DFT results

Within HSE06 hybrid DFT, a (110) slab of tetragonal MnPd$_4$Al$_5$ (space group P4/mmm, tetragonal) (d$_{slab}$ = 8.5 Å) (remark: doubtful) is found to have a work function φ of 4.78 eV.
Within HSE06 hybrid DFT, a (100) slab of tetragonal V$_7$Pt (space group I4/mmm, tetragonal) (d$_{slab}$ = 10.5 Å) is found to have a work function φ of 4.82 eV.
A (110) slab of cubic VWMoRu (space group F-43m, cubic) (d$_{slab}$ = 10.8 Å) was studied in DFT (PBEsol), where its work function φ equals 4.88 eV.
Within DFT (PBEsol), a (11-20) slab of rhombohedral CoPdSi$_4$ (space group R-3m, rhombohedral) (d$_{slab}$ = 7.7 Å) is found to have a work function φ of 4.98 eV.
A (10-11) slab of rhombohedral Sc$_4$Ir$_2$Pt (space group R-3m, rhombohedral) (d$_{slab}$ = 11.5 Å) was studied in r2SCAN meta-GGA, where its work function φ equals 2.96 eV.
Within MS-B86bl, a (010) slab of orthorhombic Au$_2$Ag$_3$ (space group Immm, orthorhombic) (d$_{slab}$ = 6.1 Å) is found to have a work function φ of 4.44 eV.
A slab cut parallel to the (001) plane of ZrTiSi (about 7 Å thick, orientation given in the ordered crystal's axes, with vanadium in place of the outermost zirconium) was studied in DFT (PBEsol), where its work function φ equals 4.38 eV.
A (110) slab of tetragonal Pt$_5$PdCu$_4$ (space group P4/mmm, tetragonal) (d$_{slab}$ = 5.8 Å) was studied in DFT (PBEsol), where its work function φ equals 5.43 eV.
Within HSE06 hybrid DFT, a (10-10) slab of trigonal CoAuCuSn$_3$ (space group P-3m1, trigonal) (d$_{slab}$ = 3.5 Å) is found to have a work function φ of 4.46 eV.
Within DFT (PBEsol), the (110) surface of Nb2MoCo (space group P4/mmm) (6.7 Å film) is found to have a work function φ of 4.62 eV.
A (100) slab of tetragonal Co$_2$NiAl (space group I-4m2, tetragonal) (d$_{slab}$ = 5.4 Å) was studied in mBEEF, where its work function φ equals 4.60 eV.
Within HSE06 hybrid DFT, a (11-20) slab of rhombohedral SrMgPdAg (space group R3m, rhombohedral) (d$_{slab}$ = 4.6 Å) (remark: doubtful) is found to have a work function φ of 3.44 eV.
A (010) slab of orthorhombic Ti$_6$O (space group Cmmm, orthorhombic) (d$_{slab}$ = 4.1 Å) was studied in v2-sregTM, where its work function φ equals 3.71 eV.
Within DFT (PBEsol), a (110) slab of tetragonal AgCuAl$_3$ (space group I4mm, tetragonal) (d$_{slab}$ = 11.9 Å) is found to have a work function φ of 4.52 eV.
A (110) slab of tetragonal Mg$_5$ZnGa$_4$ (space group P4/mmm, tetragonal) (d$_{slab}$ = 4.7 Å) was studied in DFT-LDA, where its work function φ equals 3.83 eV.
The (110) surface of Ti2VSn (space group P4/mmm) (4.7 Å film) was studied in r2SCAN meta-GGA (remark: doubtful), where its work function φ equals 4.39 eV.